First-principles data

Formula, Symmetry, System, Theory, Result
intermetallic MnZn3, P63/mmc, -, r2SCAN, net spin moment 0.91 Bohr magnetons per atom
Cd2TeS, R3m, (11-20) facet, r2SCAN, surface formation energy 0.24 J m-2
Al2SnO5 (aluminum tin oxide), Pbam, -, HSE06, calculated E_g 3.66 eV
PdP, P63/mmc, -, r2SCAN, net spin moment 0.00 Bohr magnetons per atom
3R-CuInO2, -, -, HSE06, calculated E_g 1.69 eV
ZnAl2SiAs4, I-42m, -, r2SCAN, formation energy from the elements -0.45 eV per atom
HgAsP, P41212, -, HSE06, volume 25.3 A^3/atom
intermetallic WRh, P4/mmm, (101) facet, r2SCAN, surface formation energy 2.82 J m-2